DFT results

At the PBEsol on r2SCAN+rVV10 geometries level, a free-standing Hf$_{0.5}$Zr$_{0.5}$O$_2$ slab (parent phase: tetragonal P42/nmc, orientation: (100), cation layers: 8) (4 H$_2$O adsorbed on each side of the slab per 37 Å² cell, Hf and Zr on alternating planes, indexed to a 3.6 × 3.6 × 5.2 Å bulk cell) (remark: not checked against measurements; it may have no barrier to the lower form; only metastable) shows an energy relative to the bulk monoclinic (P21/c) phase and free H2O at 0 K of -61.0 meV per cation.